First-principles data

HfTi3VN5 [Cm], (100) in-plane biaxial strain of +1%
functional: r²SCAN
longest Hf–X distance (X = first-shell neighbor): 2.216 Å
lattice strain Δd/d0 of the (100) planes: -0.665 %